First-principles data

Hf₂Pt₃Zn (#99) was studied in DFT-r2SCAN, where its σ_abs/V for a small spherical nanoparticle in water at λ = 400–700 nm equals 9.2 μm²/μm³ and its σ_abs/V for a small spherical nanoparticle in water at λ = 700–1350 nm equals 6.3 μm²/μm³.